Simulation summary

hydrogen-terminated silicon (110) surface with one H atom on each topmost Si, reaction Si-H* + MoOCl4 → Si-(MoOCl4·H)*, surface cell area 1.25 nm² | r2SCAN+rVV10 | r(H–Mo) for the bond formed, product structure: 1.65 angstrom | r(O–Si) for the bond formed, product structure: 1.70 angstrom